crystal & symmetry & system & method & remark & result \\
\hline
ZrSi$_2$N$_4$ & P3$_1$ & - & DFT-r2SCAN & - & calculated minimum direct band gap 3.05 eV \\
Sc$_6$Rh$_8$Ir$_8$Si$_7$ & Fm$\bar{3}$m & - & DFT-r2SCAN & - & E$_f$ -0.9 eV/atom \\
GaF3 & R-3c & (10-14) surface & DFT-r2SCAN & - & surface energy per unit area 0.9 J m⁻² \\
Ti$_2$Mo$_3$Al$_5$ & C2/m & - & DFT-r2SCAN & - & E$_f$ -0.3 eV/atom \\
W$_2$NiC$_2$ & Imm2 & - & DFT-r2SCAN & the magnetic order is undecided & total magnetic moment per atom 0.1 μB per atom \\
NiGa & P213 & (201) surface, no spin & DFT-PBEsol & - & surface energy per unit area 1.8 J m⁻² \\
La$_2$Fe$_2$GaGe$_3$ & P1 & - & DFT-r2SCAN & - & volume 20 Å³/atom \\
Pt$_3$CTe & P2$_1$/c & - & r2SCAN+rVV10 & - & volume 18 Å³/atom \\
LuGaO & Cmcm & - & DFT-r2SCAN & - & density ρ 8.42 g/cm³; energy relative to competing phases 157 meV atom⁻¹; atomisation energy per atom 5.55 eV/atom; Fermi-level density of states 0.17 per eV per atom \\
fergusonite YNbO$_4$ & C2/c & - & DFT-r2SCAN & - & bulk modulus B$_0$ 150 GPa \\
MgThN2 & R-3m & - & DFT-r2SCAN & - & density ρ 7.98 g/cm³; energy relative to competing phases 137 meV atom⁻¹; atomisation energy per atom 5.63 eV/atom \\
Cu$_2$MgO$_4$ & Fd$\bar{3}$m & start: HSE06 & G₀W₀@HSE06 & - & HSE06+G0W0 band gap 2.59 eV; smallest same-spin direct gap from G0W0 on top of HSE06 3.13 eV; energy separation between spin-up and spin-down conduction band minima from one-shot GW on HSE06 3.31 eV; valence band edge spin splitting (HSE06+G0W0) 0.22 eV \\